DFT results

MACE-MPA-0+D3(BJ) (machine-learned potential) gives TiZrHf2N4Br4 (Fmm2, orthorhombic) a mean atomic volume of 20.2 A^3/atom.